{"compound": "Cs2Ge4O9", "space_group": "P212121", "method": "r2SCAN0", "net magnetization [μB per atom]": 0.00}
{"compound": "Cs₂NiTe₂", "space_group": "Pbam", "method": "r2SCAN+rVV10", "shear modulus μ [GPa]": 13, "modulus of elasticity [GPa]": 32}
{"compound": "Pt₁₅Sn₁₄S₁₈", "space_group": "R3", "method": "r²SCAN", "formation energy from the elements [eV atom⁻¹]": -0.52}
{"compound": "AgCdGaTe₃", "space_group": "Cm", "method": "Boltzmann equation in r2SCAN+rVV10", "wave-like tunneling fraction of the lattice thermal conductivity at 300 K from r2SCAN with van der Waals corrections [%]": 4.00, "highest-to-lowest directional ratio of lattice thermal conductivity κ_l at 300 K obtained by solving the BTE with r2SCAN force constants": 1.32, "worst-direction phonon thermal conductivity k_ph at 300 K (Boltzmann transport, r2SCAN) [W/(m K)]": 1.42, "r2SCAN+vdW average phonon linewidth-to-frequency ratio at 300 K [%]": 3.4, "mean κ_lat at T = 300 K obtained by solving the phonon Boltzmann equation with r2SCAN force constants [W/(m K)]": 1.60}